Relaxed structures from a DFT study of W on Si's site near the interface of Si4O5N2 on Si(001)

They can include metastable forms and reference structures, such as a clean host or a free molecule. Learned potentials proposed many of the starting structures, and made any amorphous part.

A periodic cell (H12N44O108Si307W, charge +2), relaxed in HSE06:
472
Lattice="11.5491 11.5491 0 -11.5491 11.5491 0 -0.5436 -0.5228 28.8671" pbc="T T T"
O -0.654 7.309 0.182
O -0.645 18.814 0.161
O -11.18 11.345 0.348
O -8.268 11.317 0.348
O 3.293 11.312 0.344
O 0.386 11.361 0.325
Si 2.172 3.171 0.402
Si -1.255 11.429 0.513
O 4.975 6.017 0.56
Si 4.518 7.567 0.643
Si -6.619 11.231 0.628
Si 4.935 11.244 0.632
Si 10.275 11.362 0.559
Si -2.255 15.374 0.558
O 5.152 17.575 0.618
O 1.474 4.701 0.674
Si -6.98 7.533 0.673
Si 2.224 15.13 0.655
Si -2.338 3.728 0.754
Si -6.376 14.787 0.798
Si 5.224 14.85 0.837
Si -2.113 7.467 1.019
Si 2.235 7.779 1.045
Si -2.087 18.973 0.994
Si 2.267 19.121 1.026
Si 1.837 11.405 1.137
Si -9.72 11.286 1.15
O 5.546 8.052 1.805
Si -1.996 13.339 1.823
O -6.006 8.068 1.862
Si 9.49 13.238 1.923
Si -2.017 9.595 1.984
Si -6.182 16.772 1.985
Si 1.779 17.072 2.033
Si -2.011 21.085 1.996
Si 1.624 5.78 2.058
Si -6.053 12.987 2.13
Si 5.467 13.006 2.137
Si 5.445 16.794 2.068
Si 1.838 13.419 2.239
Si -2.203 17.047 2.22
Si -2.231 5.54 2.259
Si 5.524 9.639 2.283
Si -6.034 9.656 2.305
Si -9.743 13.313 2.259
Si 1.804 20.928 2.41
Si 1.791 9.538 2.463
Si 7.52 13.238 3.333
Si -3.967 13.265 3.274
Si -0.226 1.862 3.446
Si 7.591 9.628 3.405
Si -3.955 9.655 3.407
Si -0.201 13.422 3.415
Si -4.222 17.134 3.376
Si -0.174 17.102 3.427
Si 3.555 5.527 3.457
Si -4.207 5.605 3.46
Si -0.242 5.606 3.495
Si 3.62 17.107 3.525
Si -0.223 20.99 3.539
Si -0.248 9.482 3.553
Si -7.841 13.279 3.62
Si 3.687 13.274 3.641
Si -7.874 9.557 3.757
Si 3.697 9.565 3.76
Si -4.074 7.619 4.731
Si 7.464 7.578 4.694
Si -4.081 15.201 4.725
Si 11.353 11.437 4.804
Si -3.983 11.486 4.833
Si -0.209 11.475 4.804
Si 7.472 15.192 4.767
Si -0.215 19.031 4.825
Si -0.192 3.714 4.881
Si 3.658 3.685 4.909
Si -0.237 7.541 4.867
Si 3.65 7.494 4.854
Si 7.55 11.445 4.856
Si 3.683 15.231 4.931
Si -0.19 15.257 4.868
Si 3.679 19.056 4.893
Si -7.932 11.45 5.047
Si 3.639 11.45 5.067
Si -2.172 19.066 6.133
Si -2.157 3.699 6.183
Si -2.181 7.547 6.176
Si 1.713 7.533 6.2
Si 5.603 7.534 6.168
Si -5.932 7.556 6.203
Si -5.914 11.434 6.221
Si 9.46 11.437 6.205
Si -2.093 11.456 6.209
Si -5.934 15.224 6.204
Si 1.728 15.231 6.245
Si 5.619 15.221 6.239
Si -2.161 15.255 6.159
Si 1.715 19.076 6.198
Si 1.725 3.683 6.251
Si -9.894 11.435 6.266
Si 1.656 11.437 6.257
Si 5.636 11.418 6.255
Si -2.125 9.496 7.531
Si 1.696 9.479 7.54
Si 9.427 9.466 7.508
Si -2.147 17.175 7.544
Si 1.695 21.019 7.54
Si 1.705 1.779 7.623
Si -2.146 5.631 7.558
Si 1.729 5.629 7.589
Si -5.953 9.489 7.556
Si 5.589 9.46 7.552
Si -5.948 13.323 7.59
Si 1.71 13.329 7.619
Si 5.611 13.315 7.613
Si 9.438 13.336 7.583
Si -2.118 13.355 7.578
Si -5.923 17.171 7.551
Si 1.732 17.173 7.588
Si 5.632 17.177 7.57
Si -0.208 5.633 8.935
Si 3.684 5.633 8.921
Si -7.916 9.497 8.876
Si -4.033 9.501 8.918
Si -0.204 9.489 8.908
Si 3.632 9.493 8.877
Si 7.519 9.481 8.903
Si -7.886 13.304 8.924
Si -4.036 13.316 8.943
Si 3.663 13.303 8.93
Si -4.034 17.179 8.946
Si -0.21 17.18 8.928
Si 3.682 17.183 8.927
Si -0.208 21.031 8.902
Si -0.202 1.778 8.967
Si -4.031 5.631 8.961
Si -0.202 13.332 8.959
Si 7.523 13.308 8.955
Si -0.188 -0.166 10.313
Si -4.035 3.683 10.283
Si -0.184 3.697 10.299
Si -7.9 7.599 10.259
Si -4.029 7.589 10.282
Si -0.182 7.591 10.275
Si 3.648 7.597 10.258
Si 7.52 7.581 10.279
Si -7.901 11.383 10.286
Si -4.041 11.399 10.323
Si -0.185 11.393 10.313
Si 3.65 11.381 10.288
Si 7.511 11.382 10.318
Si -7.876 15.227 10.262
Si -4.041 15.235 10.274
Si -0.182 15.247 10.295
Si 3.676 15.227 10.267
Si -0.183 19.136 10.272
Si -2.119 3.648 11.619
Si 1.762 3.661 11.636
Si -2.096 7.612 11.625
Si -5.975 7.664 11.609
Si 5.574 7.666 11.606
Si -5.961 15.236 11.625
Si -2.12 15.196 11.61
Si 1.763 15.211 11.636
Si 5.592 15.234 11.63
Si -2.096 19.159 11.624
Si 1.738 7.563 11.656
Si -9.797 11.379 11.685
Si -5.995 11.393 11.664
Si -2.103 11.398 11.68
Si 1.754 11.381 11.686
Si 5.558 11.39 11.663
Si 9.444 11.392 11.68
Si 1.736 19.112 11.655
Si -2.072 5.62 12.837
Si -6.013 5.697 12.841
Si 5.531 5.698 12.835
Si -2.07 17.166 12.832
Si 1.752 5.591 12.96
Si -5.99 13.313 13.013
Si -2.108 13.315 13.049
Si 5.563 13.31 13.016
Si 1.755 17.14 12.96
Si -2.111 1.762 13.05
Si 1.742 1.757 13.055
Si -9.755 9.464 13.08
Si -5.938 9.525 13.109
Si -2.105 9.497 13.071
Si 1.799 9.466 13.079
Si 5.612 9.527 13.111
Si 9.442 9.496 13.075
Si 1.745 13.307 13.057
Si -4.037 5.778 14.034
Si -4.039 17.328 14.02
Si -0.216 5.447 14.241
Si -0.214 16.993 14.238
Si 3.694 5.676 14.298
Si 3.698 17.221 14.302
Si -0.188 1.714 14.431
Si -0.156 9.424 14.394
Si -4.069 13.279 14.371
Si -0.185 13.262 14.432
Si 7.48 13.279 14.378
Si -7.878 13.364 14.429
Si 3.674 13.365 14.431
Si -0.159 20.976 14.4
Si -7.841 9.455 14.52
Si 3.711 9.463 14.525
Si -3.995 9.623 14.509
Si 7.553 9.63 14.514
Si -4.218 3.866 15.281
Si -4.219 15.417 15.268
Si -0.122 7.368 15.524
Si -0.122 18.914 15.52
Si -4.016 7.543 15.584
Si 7.529 7.543 15.571
Si 3.61 3.812 15.734
Si 3.614 15.359 15.74
Si -0.266 3.622 15.818
Si -11.738 11.328 15.809
Si -0.18 11.318 15.801
Si -7.814 11.447 15.802
Si 3.74 11.456 15.813
Si -0.261 15.169 15.819
Si -7.804 7.467 15.864
Si 3.743 7.471 15.86
Si -3.922 11.536 16.041
Si 7.624 11.545 16.056
Si -2.477 3.864 16.741
Si -2.477 15.415 16.726
Si -2.059 7.077 16.769
Si -5.924 15.996 16.782
Si 5.627 15.99 16.798
Si -2.065 18.626 16.755
Si -5.759 6.792 16.948
Si 5.788 6.797 16.938
Si 1.697 6.878 16.912
Si 1.696 18.42 16.908
Si 1.7 4.377 17.043
Si -9.799 11.747 17.005
Si 1.753 11.747 17.012
H -9.815 13.247 17.002
H 1.726 13.246 17.001
Si 1.705 15.92 17.051
Si -5.964 11.503 17.288
Si 5.585 11.521 17.313
N -2.249 5.426 17.417
N -2.255 16.977 17.405
Si -1.864 11.512 17.466
Si 9.682 11.532 17.487
O -3.243 14.301 17.737
O -3.239 2.757 17.765
O 1.401 7.83 18.226
O -6.175 10.114 18.197
O 5.367 10.126 18.208
O 1.396 19.375 18.217
O -5.5 15.495 18.322
O 6.054 15.497 18.341
N -1.779 7.633 18.407
O -2.076 10.233 18.443
N -5.893 12.895 18.39
N 5.667 12.899 18.437
N -1.796 19.189 18.389
O 1.966 3.718 18.532
O -5.246 6.967 18.505
O 6.297 6.982 18.493
O 9.473 10.243 18.45
O -1.298 12.662 18.526
O 1.986 15.266 18.54
O -1.314 1.122 18.571
Si -4.638 14.142 18.571
Si 6.919 14.149 18.608
Si -1.839 6.012 18.948
Si -1.849 17.568 18.936
Si -9.694 11.5 19.336
Si 1.859 11.512 19.348
Si -2.153 8.942 19.41
Si -2.165 20.491 19.399
O -0.413 5.453 19.475
Si -7.109 9.942 19.536
O -0.421 17.014 19.46
O -8.117 8.668 19.554
O 3.433 8.681 19.566
Si 4.437 9.958 19.551
N -7.979 11.447 19.586
N 3.573 11.464 19.615
Si 1.828 8.38 19.675
Si -6.997 12.871 19.746
Si 1.828 19.917 19.667
Si 4.556 12.884 19.794
N 1.059 1.488 19.945
Si -4.395 7.063 19.881
N 1.057 13.046 19.94
Si -4.405 18.627 19.873
Si 1.931 3.043 20.006
N -3.734 8.663 20.016
N 7.803 8.681 20.012
N -10.345 9.987 20.023
N 1.205 9.997 20.033
Si -0.668 12.873 20.024
Si 1.932 14.599 20.019
Si -0.66 1.311 20.062
N -3.045 5.928 20.137
O -4.126 13.847 20.068
O 7.442 13.866 20.109
N -3.058 17.494 20.12
N -8.053 14.074 20.531
N 3.493 14.085 20.57
O 1.375 7.111 20.677
O -1.157 9.033 20.742
O 1.367 18.659 20.672
O -1.163 20.563 20.726
Si 0.471 5.712 20.811
O -6.127 9.708 20.799
O 5.42 9.73 20.812
O -3.975 11.238 20.821
Si 0.451 17.263 20.808
H -5.382 6.837 20.942
H 6.149 6.853 20.926
O 7.576 11.255 20.855
O -0.922 11.545 20.898
O 10.64 11.526 20.927
O -1.391 14.039 20.896
O -1.342 2.468 20.99
O 1.345 4.302 20.963
O 1.33 15.857 20.959
Si -4.527 9.739 21.064
Si 7.02 9.752 21.074
Si -0.081 21.714 21.147
Si -0.081 10.199 21.156
Si -4.491 12.732 21.204
Si 7.072 12.75 21.247
N -6.171 12.706 21.294
N 5.39 12.742 21.344
Si -2.508 5.651 21.733
Si -2.526 17.203 21.719
N -0.769 5.882 22.044
H -8.646 12.071 22.043
Si -7.657 13.151 22.014
N -0.791 17.432 22.03
H 2.929 12.083 22.091
Si 3.898 13.181 22.07
Si -2.296 14.223 22.249
O -2.908 15.711 22.203
Si -2.264 2.674 22.322
O -2.865 4.164 22.259
O -3.563 13.218 22.433
O 8.02 13.218 22.481
O -3.421 6.678 22.593
O -4.233 9.256 22.6
O 7.301 9.257 22.606
O -10.989 10.302 22.645
O -3.449 18.232 22.566
O 0.563 10.376 22.65
Si -4.31 7.81 23.315
Si 7.227 7.806 23.311
O -5.892 7.413 23.378
O 5.643 7.399 23.38
O -7.565 13.563 23.592
O 3.978 13.607 23.646
O -1.398 14.001 23.567
O -1.388 2.488 23.694
Si -0.579 6.194 23.721
H 1.316 16.349 23.704
Si -0.593 17.705 23.72
H 1.264 4.749 23.778
O -0.734 7.77 24.084
Si -10.51 10.824 24.114
Si 1.02 10.92 24.129
O -0.763 19.287 24.093
H -4.446 4.393 24.341
N 0.869 5.484 24.349
O 3.237 8.104 24.324
O -9.014 11.44 24.307
H -4.5 15.958 24.326
N 0.851 17.001 24.32
O -8.308 8.062 24.35
O 2.519 11.515 24.36
O -1.856 5.555 24.505
O -1.907 17.079 24.458
O 0.085 0.508 24.572
O 0.042 12.106 24.599
Si -6.825 7.498 24.694
Si 4.71 7.513 24.688
Si -7.945 12.547 24.832
N -3.707 7.755 24.926
Si 3.604 12.603 24.907
Si -1.066 13.222 24.933
N -3.716 19.303 24.917
Si -1.011 1.589 24.963
N 0.894 9.513 25.107
N 0.894 21.006 25.122
N -4.402 4.949 25.183
N -4.458 16.524 25.161
Si -3.151 6.105 25.316
Si -0.631 8.806 25.329
Si -3.165 17.644 25.307
O -6.914 6.015 25.38
O 4.562 6.029 25.393
O -1.764 9.935 25.436
O -6.643 11.792 25.41
O 4.923 11.813 25.424
Si -0.632 20.286 25.362
Si 2.224 8.557 25.522
O 9.812 9.91 25.493
Si -9.342 8.468 25.552
O -2.339 12.48 25.612
O 9.289 12.463 25.712
N -6.165 8.609 25.833
N 5.379 8.618 25.822
Si 1.397 5.623 25.966
Si -4.488 8.836 26.037
Si 7.061 8.83 26.031
N -4.279 10.556 26.038
N 7.283 10.556 26.04
O -8.536 13.502 26.007
O -0.529 14.313 25.984
Si 1.35 17.078 25.969
O -0.337 2.611 26.145
O 3.072 13.511 26.135
Si -5.786 5.138 26.171
O 1.887 7.116 26.233
Si -5.821 16.714 26.165
O 1.82 18.602 26.232
Si -2.652 11.033 26.254
Si 8.91 10.99 26.305
O 2.497 16.018 26.401
O 2.273 4.346 26.524
O 2.977 9.435 26.628
O -0.643 7.978 26.723
O -8.588 9.352 26.663
Si -5.633 11.456 26.651
Si 5.931 11.466 26.661
O -0.649 19.447 26.737
N -6.474 15.233 26.773
N 5.137 15.22 26.807
Si -8.125 14.767 26.941
N -2.683 17.706 26.934
N -2.663 6.168 26.953
Si 3.432 14.842 27.018
N 0.001 16.787 27.007
N 0.057 5.388 27.071
Si -7.095 9.086 27.183
Si 4.456 9.116 27.169
O 6.489 12.84 27.314
O -5.101 12.853 27.277
O -5.231 6.012 27.435
Si -1.122 6.625 27.443
Si -0.389 15.146 27.351
O -5.264 17.568 27.436
Si -1.09 18.042 27.424
O 7.443 8.373 27.547
W -0.071 3.595 27.64
O -4.087 8.38 27.552
O -2.327 11.013 27.846
N -6.467 10.535 27.885
N 5.103 10.538 27.894
O 9.197 10.991 27.901
Si -5.48 14.301 27.917
Si 6.123 14.304 27.933
Si -3.922 18.341 27.939
Si -3.925 6.804 27.954
O -7.162 7.888 28.246
O 4.325 7.894 28.199
O 0.742 14.396 28.213
O -1.664 15.105 28.311
O -3.989 3.373 28.433
O -4.132 14.979 28.476
H 1.2 18.855 28.543
H 1.14 7.47 28.563
N -8.367 14.324 28.61
O -1.461 3.265 28.652
N 3.224 14.546 28.733

A periodic cell (H12N44O108Si307W, charge +1, net moment 1 μB), relaxed in HSE06:
472
Lattice="11.5491 11.5491 0 -11.5491 11.5491 0 -0.5436 -0.5228 28.8671" pbc="T T T"
O -0.646 7.337 0.174
O -0.63 18.829 0.163
O 3.307 11.313 0.346
O 0.391 11.352 0.328
O -8.253 11.328 0.353
O -11.158 11.373 0.353
Si -1.25 11.427 0.517
Si 10.299 11.425 0.538
O 5.134 6.025 0.6
Si -6.61 11.248 0.642
Si 4.948 11.252 0.638
Si -2.245 15.381 0.574
O 5.164 17.581 0.629
Si -6.969 7.539 0.684
Si 4.564 7.537 0.664
Si 2.222 15.106 0.664
Si 2.234 3.467 0.761
Si -2.348 3.851 0.782
Si -6.371 14.837 0.836
Si 5.218 14.854 0.844
Si -2.094 7.468 1.022
Si 2.266 7.563 1.043
Si -2.07 18.996 1.001
Si 2.28 19.122 1.044
Si 1.847 11.345 1.136
Si -9.702 11.333 1.159
O 5.558 8.075 1.833
Si -1.984 13.34 1.832
O -5.989 8.079 1.866
Si 9.556 13.314 1.899
Si 1.767 5.496 2.038
Si -2.006 9.593 1.986
Si 9.554 9.574 1.98
Si -6.093 16.79 2.045
Si 1.798 17.062 2.046
Si -6.063 13.008 2.145
Si 5.487 13.014 2.142
Si 5.462 16.799 2.078
Si 1.849 13.373 2.242
Si -2.171 17.064 2.228
Si -2.235 5.585 2.334
Si -6.021 9.667 2.313
Si 5.533 9.659 2.298
Si -9.684 13.318 2.339
Si 1.808 9.411 2.391
Si 1.816 20.953 2.404
Si -3.964 13.273 3.275
Si 7.564 13.264 3.31
Si 7.612 9.647 3.403
Si -3.942 9.661 3.415
Si -0.186 13.409 3.421
Si -4.162 17.149 3.42
Si -0.15 17.102 3.437
Si -0.19 1.853 3.473
Si 3.634 5.547 3.515
Si -4.212 5.639 3.504
Si -0.164 5.553 3.462
Si -0.215 9.453 3.53
Si 3.638 17.106 3.536
Si -0.212 20.999 3.534
Si 3.702 13.271 3.643
Si 3.684 9.555 3.745
Si -7.811 13.254 3.692
Si -7.864 9.56 3.763
Si 7.495 7.603 4.712
Si -4.053 15.199 4.744
Si -0.199 7.501 4.833
Si -4.073 7.641 4.761
Si -0.184 11.449 4.792
Si 11.363 11.432 4.816
Si -3.969 11.492 4.837
Si 7.576 11.469 4.845
Si 7.488 15.201 4.771
Si -0.198 19.039 4.824
Si -0.177 3.705 4.9
Si 3.687 7.505 4.881
Si -7.847 15.234 4.94
Si -0.172 15.249 4.87
Si 3.698 15.228 4.934
Si 3.693 19.06 4.898
Si -7.896 11.426 5.094
Si 3.641 11.44 5.056
Si -2.147 19.075 6.144
Si -2.143 3.699 6.192
Si -2.146 7.534 6.158
Si 1.732 7.532 6.2
Si 5.634 7.548 6.187
Si -5.927 7.566 6.225
Si -2.07 11.444 6.2
Si 5.649 11.417 6.236
Si 9.472 11.435 6.213
Si -5.9 15.224 6.231
Si -2.136 15.246 6.17
Si 1.743 15.229 6.248
Si 5.634 15.217 6.242
Si 1.728 19.08 6.2
Si 1.749 3.683 6.258
Si -9.88 11.43 6.277
Si -5.882 11.418 6.252
Si 1.668 11.433 6.259
Si -2.104 9.483 7.522
Si 1.709 9.476 7.542
Si 9.441 9.469 7.52
Si -2.131 17.174 7.547
Si 1.722 1.779 7.628
Si -5.906 5.626 7.571
Si -2.133 5.631 7.559
Si 1.745 5.63 7.593
Si -5.935 9.485 7.587
Si 5.612 9.472 7.559
Si -5.925 13.317 7.606
Si -2.096 13.341 7.578
Si 1.721 13.326 7.619
Si 5.62 13.308 7.607
Si 9.45 13.335 7.588
Si -5.901 17.176 7.563
Si 1.743 17.174 7.587
Si 1.707 21.018 7.551
Si -0.195 5.633 8.936
Si 3.699 5.634 8.924
Si -7.907 9.499 8.889
Si -4.006 9.488 8.925
Si -0.19 9.488 8.909
Si 3.646 9.493 8.876
Si 7.534 9.484 8.914
Si -7.871 13.302 8.93
Si -4.013 13.307 8.949
Si 3.674 13.298 8.928
Si -0.197 17.179 8.93
Si 3.693 17.181 8.926
Si -0.195 21.032 8.911
Si -0.188 1.778 8.969
Si -4.019 5.63 8.961
Si -0.187 13.327 8.963
Si 7.531 13.302 8.953
Si -4.014 17.179 8.953
Si -0.177 -0.164 10.317
Si -4.028 3.679 10.278
Si -0.174 3.697 10.299
Si -7.89 7.595 10.261
Si -4.016 7.581 10.29
Si -0.174 7.59 10.276
Si 3.659 7.597 10.258
Si 7.531 7.58 10.284
Si -7.893 11.384 10.294
Si -4.024 11.39 10.326
Si -0.175 11.389 10.315
Si 3.658 11.378 10.288
Si 7.522 11.383 10.324
Si -7.865 15.227 10.264
Si -4.026 15.231 10.275
Si -0.174 15.244 10.295
Si 3.683 15.224 10.263
Si -0.175 19.134 10.275
Si -2.112 3.645 11.616
Si 1.772 3.66 11.636
Si -2.084 7.608 11.631
Si -5.966 7.662 11.61
Si 5.582 7.661 11.607
Si -5.949 15.234 11.624
Si -2.111 15.193 11.613
Si 1.771 15.207 11.634
Si 5.598 15.232 11.625
Si -2.087 19.156 11.627
Si 1.746 7.561 11.654
Si -9.79 11.38 11.69
Si -5.983 11.389 11.664
Si -2.092 11.395 11.684
Si 1.762 11.378 11.687
Si 5.565 11.387 11.663
Si 9.454 11.392 11.683
Si 1.746 19.108 11.654
Si -2.064 5.615 12.837
Si -6.008 5.693 12.836
Si 5.538 5.694 12.837
Si -2.067 17.162 12.833
Si 1.757 5.589 12.959
Si -5.982 13.311 13.011
Si 5.565 13.308 13.012
Si 1.757 17.136 12.957
Si -2.106 1.762 13.051
Si 1.746 1.758 13.058
Si -9.746 9.46 13.075
Si -5.932 9.524 13.11
Si -2.101 9.496 13.075
Si 1.802 9.462 13.078
Si 5.615 9.522 13.109
Si 9.447 9.493 13.072
Si -2.104 13.313 13.051
Si 1.748 13.305 13.054
Si -4.032 5.777 14.027
Si -4.033 17.324 14.025
Si -0.211 5.439 14.242
Si -0.213 16.985 14.237
Si 3.698 5.673 14.297
Si 3.7 17.219 14.294
Si -0.186 1.711 14.434
Si -0.152 9.42 14.394
Si -4.067 13.277 14.373
Si -0.183 13.259 14.43
Si 7.482 13.278 14.373
Si -7.872 13.364 14.425
Si 3.676 13.361 14.427
Si -0.151 20.964 14.389
Si -7.835 9.457 14.519
Si 3.712 9.457 14.521
Si -3.993 9.627 14.512
Si 7.555 9.623 14.509
Si -4.218 3.865 15.274
Si -4.222 15.412 15.271
Si -0.122 7.363 15.521
Si -0.124 18.907 15.516
Si -4.017 7.544 15.576
Si 7.531 7.54 15.573
Si 3.607 3.81 15.732
Si 3.609 15.357 15.73
Si -0.268 3.617 15.825
Si -11.734 11.31 15.792
Si -0.186 11.317 15.798
Si 3.732 11.449 15.805
Si -7.81 11.451 15.801
Si -0.268 15.163 15.82
Si -7.804 7.465 15.853
Si 3.742 7.468 15.86
Si -3.929 11.541 16.05
Si 7.615 11.537 16.044
Si -2.484 3.864 16.74
Si -2.486 15.406 16.735
Si -2.063 7.079 16.761
Si -5.93 15.994 16.78
Si 5.619 15.996 16.779
Si -2.065 18.619 16.756
Si -5.763 6.796 16.937
Si 5.786 6.793 16.936
Si 1.694 6.874 16.911
Si 1.698 18.411 16.895
Si 1.701 4.374 17.047
Si 1.744 11.745 17.005
Si -9.8 11.754 16.991
H 1.725 13.245 16.996
H -9.825 13.253 16.976
Si 1.7 15.916 17.042
Si -5.973 11.514 17.304
Si 5.572 11.512 17.302
N -2.258 5.43 17.412
N -2.26 16.97 17.406
Si -1.871 11.517 17.463
Si 9.673 11.498 17.451
O -3.252 2.755 17.759
O -3.258 14.303 17.755
O 1.39 7.829 18.22
O -6.188 10.12 18.202
O 5.357 10.122 18.205
O 1.402 19.364 18.205
O -5.515 15.499 18.324
O 6.036 15.5 18.323
N -1.788 7.642 18.397
O -2.078 10.24 18.441
O 9.448 10.225 18.43
N -5.906 12.898 18.419
N 5.639 12.899 18.413
N -1.794 19.18 18.391
O -1.305 1.086 18.519
O 1.98 3.722 18.537
O -5.258 6.978 18.494
O 6.292 6.972 18.492
O -1.31 12.67 18.522
O 1.976 15.266 18.532
Si -4.655 14.149 18.589
Si 6.893 14.147 18.582
Si -1.851 6.022 18.941
Si -1.855 17.56 18.938
Si -9.699 11.505 19.319
Si 1.84 11.507 19.339
Si -2.162 8.948 19.404
Si -2.174 20.483 19.395
O -0.427 5.461 19.468
Si -7.12 9.947 19.543
Si 4.424 9.951 19.546
O -0.427 17.006 19.46
O -8.123 8.669 19.555
O 3.418 8.676 19.559
N -7.99 11.451 19.601
N 3.553 11.454 19.601
Si 1.813 8.378 19.671
Si 1.821 19.917 19.653
Si -7.013 12.874 19.78
Si 4.528 12.877 19.774
N 1.047 1.492 19.921
Si -4.409 7.081 19.872
N 1.042 13.046 19.933
Si -4.413 18.614 19.874
Si -0.673 1.302 20.013
Si 1.919 3.045 20.011
N -3.748 8.681 20.005
N 7.795 8.668 20.008
N -10.361 9.988 19.979
N 1.188 9.995 20.027
Si -0.682 12.875 20.023
Si 1.918 14.599 20.011
N -3.06 5.952 20.125
O -4.151 13.868 20.092
O 7.393 13.861 20.086
N -3.064 17.485 20.122
N -8.074 14.074 20.561
N 3.478 14.082 20.556
O 1.36 7.112 20.673
O -1.171 9.034 20.74
O 1.356 18.663 20.661
O -1.171 20.574 20.718
O -1.423 2.479 20.847
Si 0.45 5.716 20.81
O -6.137 9.716 20.805
O 5.407 9.713 20.805
O 7.553 11.245 20.815
O -3.994 11.255 20.821
Si 0.444 17.265 20.807
H 6.14 6.839 20.924
H -5.398 6.857 20.931
O -0.936 11.544 20.892
O 10.652 11.538 20.924
O -1.403 14.039 20.898
O 1.32 4.302 20.96
O 1.325 15.858 20.955
Si 7.009 9.741 21.064
Si -4.535 9.752 21.064
Si -0.073 21.716 21.128
Si -0.094 10.199 21.155
Si -4.508 12.745 21.225
Si 7.026 12.731 21.21
N -6.188 12.718 21.331
N 5.352 12.709 21.322
Si -2.526 5.667 21.723
Si -2.53 17.206 21.724
N -0.79 5.895 22.036
N -0.795 17.434 22.03
H -8.653 12.07 22.076
H 2.883 12.092 22.079
Si -7.676 13.162 22.058
Si 3.873 13.171 22.057
Si -2.326 2.672 22.194
O -2.903 4.169 22.196
O -2.913 15.715 22.209
Si -2.301 14.228 22.257
O -3.567 13.223 22.447
O 7.963 13.223 22.43
O -3.442 6.69 22.582
O -4.236 9.267 22.595
O 7.304 9.265 22.598
O -10.922 10.258 22.601
O 0.555 10.383 22.645
O -3.453 18.243 22.562
Si -4.319 7.823 23.316
Si 7.227 7.816 23.316
O -5.901 7.429 23.38
O 5.642 7.423 23.38
O -1.404 2.417 23.493
O -7.604 13.589 23.634
O 3.974 13.596 23.631
O -1.398 14.009 23.571
H 1.296 4.791 23.727
Si -0.584 6.191 23.72
H 1.308 16.351 23.709
Si -0.596 17.712 23.722
O -0.748 7.764 24.106
Si -10.502 10.807 24.085
Si 1.015 10.923 24.128
O -0.773 19.293 24.088
H -4.453 4.401 24.348
N 0.873 5.495 24.315
O 3.244 8.115 24.334
N 0.849 17.009 24.322
O 0.005 0.432 24.443
O -8.308 8.069 24.354
O -9.045 11.487 24.361
O 2.517 11.517 24.354
H -4.485 15.94 24.35
O -1.881 5.548 24.477
O -1.911 17.084 24.456
O 0.043 12.116 24.593
Si -6.825 7.507 24.704
Si 4.716 7.524 24.698
Si -1.061 1.554 24.787
N -3.714 7.768 24.924
Si -7.973 12.593 24.903
Si 3.604 12.602 24.904
Si -1.065 13.229 24.938
N -3.718 19.307 24.921
N 0.891 9.521 25.103
N 0.898 21 25.108
N -4.406 4.958 25.189
N -4.448 16.518 25.177
Si -3.155 6.118 25.312
Si -0.633 8.812 25.341
Si -3.165 17.646 25.315
O -6.913 6.023 25.387
O 4.591 6.041 25.392
O -1.767 9.948 25.43
O -6.657 11.82 25.437
O 4.922 11.812 25.422
Si -0.63 20.29 25.359
Si 2.218 8.558 25.526
O 9.807 9.903 25.496
Si -9.34 8.471 25.558
O -2.338 12.488 25.617
O 9.258 12.46 25.608
O -0.361 2.66 25.79
N -6.169 8.619 25.842
N 5.383 8.624 25.84
Si 1.394 5.619 25.946
Si -4.491 8.847 26.044
Si 7.065 8.837 26.042
N -4.284 10.569 26.043
N 7.285 10.562 26.045
O -0.525 14.319 25.987
Si 1.352 17.081 25.972
O -8.522 13.531 26.11
O 3.075 13.515 26.128
Si -5.787 5.145 26.182
O 1.842 7.132 26.217
Si -5.814 16.715 26.18
O 1.83 18.601 26.236
Si -2.654 11.039 26.258
Si 8.913 11.012 26.278
O 2.418 4.468 26.447
O 2.494 16.014 26.398
O 2.975 9.428 26.639
O -0.653 8.016 26.749
O -8.591 9.356 26.67
Si -5.637 11.472 26.668
Si 5.929 11.469 26.663
O -0.63 19.448 26.732
N -6.461 15.246 26.813
N 5.132 15.227 26.815
N -2.66 6.188 26.943
N -2.67 17.718 26.938
N 0.001 5.373 26.974
Si -8.142 14.844 27.018
Si 3.431 14.842 27.02
N 0.007 16.789 27.013
Si -7.097 9.095 27.194
Si 4.453 9.113 27.185
O 6.48 12.847 27.311
O -5.097 12.858 27.309
W -0.428 3.559 27.377
O -5.228 6.021 27.442
Si -1.106 6.632 27.435
Si -0.388 15.15 27.358
O -5.247 17.596 27.43
Si -1.079 18.05 27.428
O -4.086 8.389 27.555
O 7.466 8.388 27.555
O -2.321 11.018 27.849
N -6.462 10.539 27.897
N 5.105 10.541 27.897
O 9.234 11.066 27.869
Si -5.483 14.311 27.944
Si 6.112 14.305 27.946
Si -3.907 18.354 27.947
Si -3.915 6.812 27.957
O 4.327 7.902 28.23
O 0.736 14.391 28.222
O -7.165 7.892 28.252
O -1.665 15.114 28.314
O 0.65 2.493 28.38
O -4.019 3.377 28.459
H 1.209 7.263 28.548
O -4.128 14.98 28.506
H 1.22 18.838 28.555
N -8.387 14.523 28.726
N 3.219 14.543 28.736
O -1.568 3.793 28.75
